Compound	Symmetry	Case	Theory	net Bader charge on Zr in the ground state [e]	Defect-induced change in the Bader charge on zirconium [e]
m-ZrO2	-	germanium-oxygen pair (Ge_Zr–O_i), charge +2, on the O site with 3 Zr at 2.05 to 2.16 Å, atom: Zr with 8 O at 2.06 to 2.34 Å, 2.3 Å from the defect	DFT-r2SCAN	2.68	0.01
HfZrO4	Pc	carbon-hydrogen pair (C_O–H_i), polar orthorhombic phase, Hf and Zr in alternate (001) planes, charge +3, on the O site with 2 Zr at 2.04 to 2.16 Å and 1 Hf at 2.13 Å, atom: Zr with 6 O at 2.01 to 2.28 Å, 1 H at 2.42 Å and 1 C at 2.54 Å, 2.3 Å from the defect	DFT-r2SCAN	2.63	-0.04